Calculated properties

Calculations on intermetallic Ti3Mn2 [I4/mmm] with DFT (r2SCAN) yield a V/N of 14.3 Å³ per atom.

With r2SCAN+rVV10, we obtain for In2CrTe4 [C2] a formation energy from the elements of -0.33 eV per atom.